DFT (PBEsol) predicts that Ba2Pt2Pd2P3 in #119 has a DOS near EF (about ±0.2 eV) of 0.450 states/eV per atom, a GH of 45.21 GPa, a Hill-averaged Young's modulus of 119.9 GPa, an elastic tensor component C11 of 165.3 GPa, an elastic tensor component C12 of 90.07 GPa and an elastic tensor component C13 of 84.25 GPa.
DFT (PBEsol) gives TiIrCu4 in #216 a DOS near EF (about ±0.2 eV) of 0.786 states/eV per atom.
HSE06 hybrid DFT predicts that Hf2ZnAl in #123 has a DOS near EF (about ±0.2 eV) of 0.711 states/eV per atom and an avg. Fermi velocity vF of 3.727 10⁵ m/s.
r2SCAN meta-GGA predicts that TiMo3N4 in #10 has a DOS near EF (about ±0.2 eV) of 0.440 states/eV per atom.
DFT (PBEsol) gives Li3Zn in Fm-3m a DOS near EF (about ±0.2 eV) of 0.455 states/eV per atom, an avg. Fermi velocity vF of 7.425 10⁵ m/s, a GH of 9.38 GPa, a Hill-averaged Young's modulus of 25.04 GPa, an elastic tensor component C11 of 28.07 GPa and an elastic tensor component C12 of 23.77 GPa.
r2SCAN meta-GGA gives PbHgZnTe3 in #107 (external pressure of 1 GPa) a DOS near EF (about ±0.2 eV) of 0.462 states/eV per atom.
DFT (PBEsol) gives Ta3NbN5 in #8 a DOS near EF (about ±0.2 eV) of 0.181 states/eV per atom.
HSE06 hybrid DFT gives NbRhNi2 in #123 a DOS near EF (about ±0.2 eV) of 0.201 states/eV per atom, an avg. Fermi velocity vF of 4.215 10⁵ m/s, a GH of 122.6 GPa, a Hill-averaged Young's modulus of 315.5 GPa, an elastic tensor component C11 of 381.5 GPa and an elastic tensor component C12 of 207.2 GPa.
HISS+SOC predicts that CuIr7 in #225 has a DOS near EF (about ±0.2 eV) of 0.638 states/eV per atom.
AM05 predicts that LaSe2 in #129 has a DOS near EF (about ±0.2 eV) of 0.177 states/eV per atom.
DFT (PBEsol) predicts that La2W2C3 in #12 has a DOS near EF (about ±0.2 eV) of 0.387 states/eV per atom.
DFT-LDA gives Al5N3As2 in #160 a DOS near EF (about ±0.2 eV) of 0.165 states/eV per atom.
HSEsol predicts that Ti2Au4Cd3 in #164 has a DOS near EF (about ±0.2 eV) of 0.443 states/eV per atom.
DFT (PBEsol) predicts that NbZrN2 in #187 has a DOS near EF (about ±0.2 eV) of 0.377 states/eV per atom.
DFT (PBEsol) predicts that Ti2MnRh2NiGa2 in #115 has a DOS near EF (about ±0.2 eV) of 0.420 states/eV per atom, a GH of 85.24 GPa, a Hill-averaged Young's modulus of 225.1 GPa, an elastic tensor component C11 of 339.4 GPa, an elastic tensor component C12 of 117.7 GPa and an elastic tensor component C13 of 172.5 GPa.
DFT-LDA predicts that SrHg2Ga2 in #129 (remark: doubtful) has a DOS near EF (about ±0.2 eV) of 0.355 states/eV per atom.
HISS gives Co2RuSi2 in #160 a DOS near EF (about ±0.2 eV) of 0.247 states/eV per atom, a spin polarization P close to the Fermi level of -23.71 % and a largest on-site spin moment of 1.480 Bohr magnetons.
DFT-LDA gives Ni4SnSb in #99 (+4.5% [001]/[110] shear strain) a DOS near EF (about ±0.2 eV) of 0.701 states/eV per atom.
r2SCAN meta-GGA gives Pt3Sn in #225 a DOS near EF (about ±0.2 eV) of 0.441 states/eV per atom and an avg. Fermi velocity vF of 8.041 10⁵ m/s.
MS2 predicts that Mg2Ni3Si in #166 (-2% uniaxial deformation along [0001]) has a DOS near EF (about ±0.2 eV) of 0.362 states/eV per atom.
r2SCAN meta-GGA gives Ag4InSn2Sb in #25 a DOS near EF (about ±0.2 eV) of 0.356 states/eV per atom.
DFT-LDA predicts that Ta2MoSe2Te4 in P3m1 has a DOS near EF (about ±0.2 eV) of 0.748 states/eV per atom.
r2SCAN meta-GGA gives Ti4CN in #65 (constrained to the Hf4CN lattice) a DOS near EF (about ±0.2 eV) of 0.679 states/eV per atom.
MS1 predicts that Mg4In3Cd in #123 has a DOS near EF (about ±0.2 eV) of 0.356 states/eV per atom.
r2SCAN meta-GGA gives Ba2FeTaO6 in #123 ((001) plane strained biaxially by -1.6%) (remark: not the ground state) a DOS near EF (about ±0.2 eV) of 0.167 states/eV per atom, a spin polarization P close to the Fermi level of -72.30 %, a largest on-site spin moment of 3.916 Bohr magnetons, an E(ε) − E(0) of 7.865 meV per atom and an average in-plane stress (tensile positive) of -5.617 GPa.
r2SCAN+rVV10 predicts that TaNb3Co2Si4 in #8 has a DOS near EF (about ±0.2 eV) of 0.588 states/eV per atom.
rSCAN predicts that MgPtNiIn in #216 has a DOS near EF (about ±0.2 eV) of 0.493 states/eV per atom and an avg. Fermi velocity vF of 6.992 10⁵ m/s.
SCAN+rVV10 gives RhLi7 in Fm-3m (+2.25% shear strain between [001] and [110]) a DOS near EF (about ±0.2 eV) of 0.377 states/eV per atom, an E(ε) − E(0) of 1.379 meV per atom and a τ of 0.479 GPa.
HSE06 hybrid DFT gives CrPtGa in P3m1 a DOS near EF (about ±0.2 eV) of 0.202 states/eV per atom, a spin polarization P close to the Fermi level of 44.63 % and a largest on-site spin moment of 3.891 Bohr magnetons.
HSE06 hybrid DFT gives Ru7Pb3 in #12 a DOS near EF (about ±0.2 eV) of 0.470 states/eV per atom.
r2SCAN meta-GGA gives PdNiAu6 in #139 ((001) plane strained biaxially by +2%) a DOS near EF (about ±0.2 eV) of 0.387 states/eV per atom, an E(ε) − E(0) of 1.360 meV per atom and an average in-plane stress (tensile positive) of 0.747 GPa.
DFT (PBEsol) predicts that La2Pd4Pt2Al in C2/m (+2.4% uniaxial strain along [001]) has a DOS near EF (about ±0.2 eV) of 0.371 states/eV per atom, an E(ε) − E(0) of 3.704 meV per atom and a uniaxial tensile stress (negative in compression) of 2.690 GPa.